Computed values

We ran DFT (r2SCAN) on B2BaIrRu (C2/c) and found that its theoretical density is 9.37 g/cm^3, its energy above the lowest-energy combination of other phases is 66 meV atom⁻¹, its cohesive energy is 6.01 eV atom⁻¹ and its Fermi-level density of states is 0.35 per eV per atom. We ran DFT (r2SCAN) on Hf2LaOs2 (I4/mmm) and found that its theoretical density is 13.02 g/cm^3, its cohesive energy is 6.96 eV atom⁻¹ and its Fermi-level density of states is 0.874 per eV per atom. When Ni2Pt10TiZn3 (P4/mmm) is calculated with DFT (r2SCAN), the theoretical density is 16.84 g/cm^3, the energy above the lowest-energy combination of other phases is 19 meV atom⁻¹, the cohesive energy is 5.22 eV atom⁻¹ and the Fermi-level density of states is 0.64 per eV per atom. We ran DFT (r2SCAN) on GaMn (R-3m) and found that its theoretical density is 7.10 g/cm^3, its energy above the lowest-energy combination of other phases is 67 meV atom⁻¹, its cohesive energy is 3.20 eV atom⁻¹ and its Fermi-level density of states is 0.54 per eV per atom. When N2Zn3 (P-3m1) is calculated with DFT (r2SCAN), the theoretical density is 5.75 g/cm^3, the energy above the lowest-energy combination of other phases is 43 meV atom⁻¹ and the cohesive energy is 2.78 eV atom⁻¹. In the lab, N2Zn3 (cubic, Ia-3) shows a density of 6.22 g/cm³ (298 K). When As9SbTi3W2 (C2/m) is calculated with DFT (r2SCAN), the theoretical density is 8.10 g/cm^3, the energy above the lowest-energy combination of other phases is 69 meV atom⁻¹, the cohesive energy is 4.30 eV atom⁻¹ and the Fermi-level density of states is 0.25 per eV per atom. We ran r2SCAN+U on KMnO2 (Cmcm) and found that its theoretical density is 3.04 g/cm^3 and its energy above the lowest-energy combination of other phases is 49 meV atom⁻¹. We ran r2SCAN+D4 on CuGe4Hf3ScSe12 (R3m) and found that its theoretical density is 6.07 g/cm^3 and its energy above the lowest-energy combination of other phases is 34 meV atom⁻¹. When Ba5PtSe4 (I4/m) is calculated with r2SCAN+rVV10, the theoretical density is 5.63 g/cm^3, the energy above the lowest-energy combination of other phases is 41 meV atom⁻¹ and the cohesive energy is 4.84 eV atom⁻¹. We ran r2SCAN+rVV10 on Cs3Cu2Cl5 (Pnma) and found that its theoretical density is 3.81 g/cm^3, its energy above the lowest-energy combination of other phases is 9 meV atom⁻¹ and its cohesive energy is 3.39 eV atom⁻¹. We ran DFT (r2SCAN) on Ni6SiTe2 (I4mm) and found that its theoretical density is 8.31 g/cm^3, its cohesive energy is 4.38 eV atom⁻¹ and its Fermi-level density of states is 0.548 per eV per atom. We ran DFT (r2SCAN) on N2O2Ti3 (Cmmm) and found that its theoretical density is 4.67 g/cm^3, its energy above the lowest-energy combination of other phases is 101 meV atom⁻¹, its cohesive energy is 6.62 eV atom⁻¹ and its Fermi-level density of states is 0.44 per eV per atom. We ran r2SCAN+U on Fe2MgO3 (C2/c) and found that its theoretical density is 5.11 g/cm^3 and its energy above the lowest-energy combination of other phases is 18 meV atom⁻¹. We ran DFT (r2SCAN) on CdLi3O5Sb (P-1) and found that its theoretical density is 5.35 g/cm^3, its energy above the lowest-energy combination of other phases is 30 meV atom⁻¹ and its cohesive energy is 4.09 eV atom⁻¹. We ran r2SCAN+D4 on CuGe4Hf4Se12 (R3m) and found that its theoretical density is 6.56 g/cm^3, its energy above the lowest-energy combination of other phases is 66 meV atom⁻¹ and its Fermi-level density of states is 0.20 per eV per atom. We ran r2SCAN+rVV10 on AsTe3 (P-3) and found that its theoretical density is 5.70 g/cm^3, its energy above the lowest-energy combination of other phases is 122 meV atom⁻¹ and its cohesive energy is 2.53 eV atom⁻¹. When MgO3Th (Pnma) is calculated with DFT (r2SCAN), the theoretical density is 8.21 g/cm^3, the energy above the lowest-energy combination of other phases is 127 meV atom⁻¹ and the cohesive energy is 6.81 eV atom⁻¹. When Al5BiMg3Te9 (P1) is calculated with r2SCAN+rVV10, the theoretical density is 4.49 g/cm^3, the energy above the lowest-energy combination of other phases is 8 meV atom⁻¹ and the cohesive energy is 3.38 eV atom⁻¹. When Ag3AuO24Ru2S6 (P-1) is calculated with DFT (r2SCAN), the theoretical density is 4.60 g/cm^3, the cohesive energy is 4.15 eV atom⁻¹ and the Fermi-level density of states is 0.142 per eV per atom. We ran DFT (r2SCAN) on γ-Ge3N4 (Fd-3m) and found that its theoretical density is 6.52 g/cm^3, its energy above the lowest-energy combination of other phases is 98 meV atom⁻¹ and its cohesive energy is 4.43 eV atom⁻¹. Experiment gives it a density of 6.57 g/cm³ (γ, spinel). When O20Rb7Ti8 (P21/m) is calculated with DFT (r2SCAN), the theoretical density is 3.58 g/cm^3, the energy above the lowest-energy combination of other phases is 51 meV atom⁻¹ and the cohesive energy is 5.70 eV atom⁻¹. When Hg3MgSe4 (P-43m) is calculated with r2SCAN+rVV10, the theoretical density is 6.93 g/cm^3, the energy above the lowest-energy combination of other phases is 37 meV atom⁻¹ and the cohesive energy is 2.38 eV atom⁻¹. When Ba2Ca3N6Si2 (C2/c) is calculated with DFT (r2SCAN), the theoretical density is 4.21 g/cm^3, the energy above the lowest-energy combination of other phases is -3 meV atom⁻¹ and the cohesive energy is 4.99 eV atom⁻¹. We ran DFT (r2SCAN) on Bi2WO6 (P321) and found that its theoretical density is 8.89 g/cm^3, its energy above the lowest-energy combination of other phases is 59 meV atom⁻¹ and its cohesive energy is 5.07 eV atom⁻¹. In experiments on Bi2WO6 (Pca21), the density is 9.5 g/cm³.